r²SCAN gives the neutral oxygen vacancy in lithium niobate-type ZnGeO₃ (O-rich conditions) a formation energy E_f of 4.6 eV.
r2SCAN+rVV10 gives Tl₄Hf₅O₁₂ (P-3) an E_f of -2.8 eV atom⁻¹.
the study of doping limits (r2SCAN+rVV10, against HSE06's band edges) gives Cd8TeS15 (R3) a p-type pinning energy relative to the VBM of -0.08 eV and an n-type pinning energy below the CBM of 1.27 eV.
r2SCAN+rVV10 predicts that Zr₃S₄ (Cmmm) has an elongation of the Wulff shape of 1.01, a Wulff shape flatness of 1.02, a Wulff area fraction of the main facet family of 48 %, a weighted surface energy γ̄ (Wulff shape) of 0.85 J m⁻², a formation energy at a particle size of 5 nm of -1.699 eV atom⁻¹ and a sphericity of the equilibrium crystal shape of 0.89.
r²SCAN gives the (0001) surface of Ba5Bi3 (P63/mcm) (remark: on (0001), next to Ba) a DFT-r2SCAN reaction barrier for CH₄ dissociation from the adsorbed molecular precursor of 0.99 eV, a CH₄ dissociation barrier starting from the gas-phase molecule at the r2SCAN level of 0.86 eV and an E_TS for CH₄ dissociation in r2SCAN of 0.86 eV.
RPBE gives the (101) surface plane of Pr₅InAs₄ (Cmcm) a H adsorption energy (RPBE) of -0.27 eV.
r²SCAN predicts that YScAl₂O₆ (Pmn2₁) has a total magnetic moment per atom of 0.0 μB per atom.
r²SCAN predicts that the (100) surface plane of SrBeF₄ (Cmcm) has a surface energy of 0.4 J m⁻².
r²SCAN gives LiAlTe2 (I-42d) an electronic part of the relative permittivity at the r²SCAN level of 5.60.
r2SCAN+rVV10 gives V₇S₁₃ (P-1) a shear modulus μ of 36 GPa and a Young's modulus E of 88 GPa.
r2SCAN+rVV10 gives BeNiF₆ (R-3) an E_f of -2.3 eV atom⁻¹.
r²SCAN predicts that SmMgSi (P-62m) (remark: 4f moments left out) has a total magnetic moment per atom of 0.3 μB per atom.
r²SCAN predicts that Rb₃Mg₂Cl₇ (I4/mmm) has a V/N of 27 Å3/atom.
r²SCAN predicts that Mg₃Se₂I₂ (R-3m) has a compression modulus of 22 GPa.
r2SCAN+rVV10 gives the (100) surface plane of CaPbS₂ (Fd-3m) a valence band maximum below the vacuum level of 4.7 eV.
r²SCAN predicts that the (01-14) surface plane of Ga₂AlP₃ (P3m1) has a surface energy of 1.0 J m⁻².